When a neutral S vacancy (site 2 of 6) in HfSn3S6Se2 (P3m1) (36-atom cell) is calculated with HSE06+D3(BJ), the theoretical largest energy gap near the Fermi level is 1.224 eV and the theoretical HOMO-LUMO gap is 1.224 eV.
When neutral antisite Sb on the As sublattice (Sb_As) (site 2 of 3) in Al6As5Sb (Pmm2) (72-atom cell) is calculated with HSE06, the theoretical largest energy gap near the Fermi level is 1.503 eV and the theoretical HOMO-LUMO gap is 1.503 eV.
When HgWO4 (C2/c) is calculated with HSE06, the theoretical largest energy gap near the Fermi level is 3.737 eV and the theoretical HOMO-LUMO gap is 3.737 eV.
When a neutral vacancy on the Hg sublattice (V_Hg) (site 2 of 3) in Hg5O4Br2 (Ibam) (44-atom cell) is calculated with BLYP+D3(BJ), the theoretical largest energy gap near the Fermi level is 0.630 eV and the theoretical HOMO-LUMO gap is 0.000 eV.